Simulation summary

Within BEEF-vdW + harmonic transition-state theory on rescaled rev-vdW-DF2 geometries and vibrations, inward diffusion of S at the Si-terminated IrSi(011) surface (axes b < a < c, 1.3 S atoms/nm², from its most stable site on the surface to that up to 2.15 Å deep) (remark: not checked against measurements; a whole plane shifted sideways, so it may depend on the slab's size; a lower route may have been missed; the saddle leads to a state with a displaced host atom) is found to have a log10 of the rate constant in s⁻¹ (200 °C) of -33.4, a log10 of the rate constant in s⁻¹ (300 °C) of -25.4 and a log10 of the rate constant in s⁻¹ (400 °C) of -19.7.
the gas-phase reaction Al(CH3)I2 → AlI + CH3I was studied in transition-state theory on ωB97M-V//PBE0-D3(BJ) with Lindemann falloff (remark: this method missed its lab check on main-group rates; the program warned about an electronic state), where its log10 of the rate constant in s⁻¹ (300 °C, in 100 Pa of N2) equals -21.9.
H diffusion into the Pd(111) surface (most weakly bound H of a 10.1 atoms/nm² adlayer (6 per cell), others left on the surface, from its most stable site ≤2.15 Å deep to the most stable one 2.15–4.3 Å deep, no tunneling) was studied in r2SCAN+rVV10 + harmonic transition-state theory on rescaled rev-vdW-DF2 geometries and vibrations (remark: not checked against measurements), where its log10 of the rate constant in s⁻¹ (200 °C) equals 9.8, its log10 of the rate constant in s⁻¹ (300 °C) equals 10.3 and its log10 of the rate constant in s⁻¹ (400 °C) equals 10.6.
Within BEEF-vdW + harmonic transition-state theory on rescaled rev-vdW-DF2 geometries and vibrations, outward diffusion of N at the Si/Ti-terminated Ti5Si3(0001) surface (the most weakly bound atom of an adsorbed layer of 4.2 N atoms/nm² (2 per cell), with the others left on the surface, from its most stable site 2.15 to 4.3 Å deep to that up to 2.15 Å deep) (remark: not checked against measurements) is found to have a log10 of the rate constant in s⁻¹ (200 °C) of -21.5, a log10 of the rate constant in s⁻¹ (300 °C) of -15.5 and a log10 of the rate constant in s⁻¹ (400 °C) of -11.3.
subsurface B migration toward the (10-10) surface of Ru (1.4 × 10¹⁴ B atoms/cm², migration from the most favorable site 2.15–4.3 Å deep to the most favorable one no deeper than 2.15 Å) was studied in r2SCAN+rVV10 + harmonic transition-state theory on rescaled rev-vdW-DF2 geometries and vibrations (remark: not checked against measurements), where its log10 of the rate constant in s⁻¹ (200 °C) equals -7.8, its log10 of the rate constant in s⁻¹ (300 °C) equals -4.1 and its log10 of the rate constant in s⁻¹ (400 °C) equals -1.6.
Within RPBE + harmonic transition-state theory on rescaled rev-vdW-DF2 geometries and vibrations, subsurface P migration toward the (111) surface of Pt (2.1 P atoms/nm², from the most stable subsurface site within 2.15 Å of the surface to the most stable surface site) (remark: not checked against measurements; the highest saddle may be that of a move along the surface) is found to have a log10 of the rate constant in s⁻¹ (200 °C) of 8.4, a log10 of the rate constant in s⁻¹ (300 °C) of 9.2 and a log10 of the rate constant in s⁻¹ (400 °C) of 9.8.
Within RPBE + harmonic transition-state theory on rescaled rev-vdW-DF2 geometries and vibrations, B diffusion into the Cu(110) surface (B areal density 1.8 nm⁻², from the energetically preferred site in the top 2.15 Å to that 2.15–4.3 Å below the surface) (remark: not checked against measurements; a host atom moved far off its site) is found to have a log10 of the rate constant in s⁻¹ (200 °C) of 3.7, a log10 of the rate constant in s⁻¹ (300 °C) of 5.3 and a log10 of the rate constant in s⁻¹ (400 °C) of 6.4.
Within rev-vdW-DF2 + harmonic transition-state theory, inward diffusion of S at the Si-terminated NiSi2(111) surface (2.0 S atoms/nm², from its most stable site on the surface to that up to 2.58 Å deep) (remark: not checked against measurements; the saddle leads to a state with a displaced host atom) is found to have a log10 of the rate constant in s⁻¹ (200 °C) of -28.7, a log10 of the rate constant in s⁻¹ (300 °C) of -21.5 and a log10 of the rate constant in s⁻¹ (400 °C) of -16.5.
outward O diffusion at the Si-terminated (112) surface of tetragonal MoSi2 (surface coverage of 9.7 O atoms per nm², 8 per supercell, most weakly adsorbed atom going from its most favorable site no deeper than 2.15 Å to its most favorable surface site, the rest left on the surface) was studied in r2SCAN+rVV10 + harmonic transition-state theory on rescaled rev-vdW-DF2 geometries and vibrations (remark: not checked against measurements; the layer reconstructs the surface, and other reconstructions may be lower; a whole plane shifted sideways, so it may depend on the slab's size; metastable, as a structure with a displaced host atom lies over 1 eV lower), where its log10 of the rate constant in s⁻¹ (200 °C) equals 8.5, its log10 of the rate constant in s⁻¹ (300 °C) equals 9.3 and its log10 of the rate constant in s⁻¹ (400 °C) equals 9.9.
Within r2SCAN+rVV10 + harmonic transition-state theory on rescaled rev-vdW-DF2 geometries and vibrations, inward transport of P at the Si-terminated C49-TiSi2(021) surface (axes a < c < b, 1.2 P atoms/nm², from its most stable site on the surface to that up to 2.37 Å deep) (remark: not checked against measurements; the real surface would probably be partly covered by its own adatoms; the saddle leads to a state with a displaced host atom) is found to have a log10 of the rate constant in s⁻¹ (200 °C) of -30.5, a log10 of the rate constant in s⁻¹ (300 °C) of -23.1 and a log10 of the rate constant in s⁻¹ (400 °C) of -17.9.
Within r2SCAN+rVV10 + harmonic transition-state theory on rescaled rev-vdW-DF2 geometries and vibrations, migration of the O atom from a deeper site toward the Si-terminated (021) surface of ZrSi2 (c shortest, b longest, 1.6 O atoms per nm², from the ground-state site at most 2.58 Å deep up to the ground-state surface site) (remark: not checked against measurements; a lower route may have been missed) is found to have a log10 of the rate constant in s⁻¹ (200 °C) of 2.8, a log10 of the rate constant in s⁻¹ (300 °C) of 4.5 and a log10 of the rate constant in s⁻¹ (400 °C) of 5.8.
C diffusion into the Mo(111) surface (1.9 carbon atoms nm⁻², surface to subsurface (depth ≤ 2.15 Å), most stable site in each region) was studied in RPBE + harmonic transition-state theory on rescaled rev-vdW-DF2 geometries and vibrations (remark: the same calculation in rev-vdW-DF2 missed its lab check), where its log10 of the rate constant in s⁻¹ (200 °C) equals -12.3, its log10 of the rate constant in s⁻¹ (300 °C) equals -7.9 and its log10 of the rate constant in s⁻¹ (400 °C) equals -4.8.
outward diffusive transport of fluorine at the stepped (211)-oriented Ir surface (7 F adatoms per cell (9.6 per nm²), the least tightly bound one going from its lowest-energy absorbed state 2.15–4.3 Å deep to the lowest-energy one up to 2.15 Å deep, the rest staying on the surface) was studied in rev-vdW-DF2 + harmonic transition-state theory (remark: not checked against measurements; the saddle leads to a state with a displaced host atom), where its log10 of the rate constant in s⁻¹ (200 °C) equals 12.1, its log10 of the rate constant in s⁻¹ (300 °C) equals 12.3 and its log10 of the rate constant in s⁻¹ (400 °C) equals 12.4.
near-surface diffusion of O away from the bulk in Si/Ti-terminated TiSi(210) (axes b < c < a, 1.0 O atoms/nm², from its most stable site 2.15 to 4.3 Å deep to that up to 2.15 Å deep) was studied in rev-vdW-DF2 + harmonic transition-state theory (remark: not checked against measurements), where its log10 of the rate constant in s⁻¹ (200 °C) equals 8.6, its log10 of the rate constant in s⁻¹ (300 °C) equals 9.4 and its log10 of the rate constant in s⁻¹ (400 °C) equals 9.9.
The reaction Ti-O + H2 → Ti-H + H-O of one molecule with one Ti-O bond in amorphous SrTiO3 (at one 1.99 Å bond picked as typical, with the attacked Ti bonded to 5 O, and the leaving O to 2 Ti and 2 Sr at angles of 86°, 97° and 101° to the bond) was studied in transition-state theory on r2SCAN+rVV10 (remark: not checked against measurements; a learned potential made the glass; other bonds change too; the search is unsure in glasses with a metal; reducing the cations instead may be far more favourable; includes the molecule's move from another atom, where it may react more easily; rough, as the saddle's unstable mode wasn't resolved; no tunnelling or back reaction), where its log10 of the rate constant in s⁻¹ (once the molecule is beside the bond, 400 °C) equals 3.6 and its log10 of the rate constant in s⁻¹ (once the molecule is beside the bond, 900 °C) equals 7.4.
diffusion of Cl toward the bulk at the Al/Ru-terminated RuAl(110) surface (1.3 Cl atoms/nm² coverage, out of the favoured surface site into the favoured site 2.15 to 4.3 Å below the surface) was studied in RPBE + harmonic transition-state theory on rescaled rev-vdW-DF2 geometries and vibrations (remark: not checked against measurements; the saddle leads to a state with a displaced host atom), where its log10 of the rate constant in s⁻¹ (200 °C) equals -60.1, its log10 of the rate constant in s⁻¹ (300 °C) equals -47.5 and its log10 of the rate constant in s⁻¹ (400 °C) equals -38.7.